Computed values

Compound; Symmetry; Case; Theory; Remark; Result
Nb2 O10 Ta1 V1; Cm, No. 8; -; GGA-PBEsol; -; hole mass (harmonic mean over directions) 2.884 m_e
Bi1 La1 O6 Sc2; R32, No. 155; on the lattice of LaBiAl2O6; GGA-PBEsol; -; hole mass (harmonic mean over directions) 1.708 m_e
Br1 Ca1 Cl1; P2/m, No. 10; +2.4% biaxial strain in the (001) plane; GGA-PBE; -; hole mass (harmonic mean over directions) 1.349 m_e
F3 Lu1; P-3m1, No. 164; -1.2% biaxial strain in the (0001) plane; GGA-PBE; doubtful; hole mass (harmonic mean over directions) 2.485 m_e
Mn3 O6 Ti1; R3, No. 146; -; GGA-PBEsol; -; "hole mass (harmonic mean over directions) 1.112 m_e; largest spin moment on one atom 3.693 μB"
Al2 S1 Se1; Pmn2_1, No. 31; -; GGA-PBEsol; -; hole mass (harmonic mean over directions) 0.842 m_e
Ge1 N8 Si1 Sn2 Zn4; P1, No. 1; -1% biaxial strain in the (001) plane; r²SCAN; -; hole mass (harmonic mean over directions) 0.510 m_e
In4AlP5; Cm; -; GGA-PBEsol; -; hole mass (harmonic mean over directions) 0.177 m_e
Al2 Ga1 N4 Y1; P3m1, No. 156; on the lattice of ScGaAl2N4; WC; -; hole mass (harmonic mean over directions) 0.788 m_e
Mg2Zn3O5; Cm; -0.5% biaxial strain in the (001) plane; GGA-PBE; doubtful; hole mass (harmonic mean over directions) 0.727 m_e
O6 Sn1 Sr1 Ti2; P4/mmm, No. 123; -; vdW-DF-C09; doubtful; hole mass (harmonic mean over directions) 0.799 m_e
Ga5AlP6; P3m1; -; DFT-LDA; -; hole mass (harmonic mean over directions) 0.267 m_e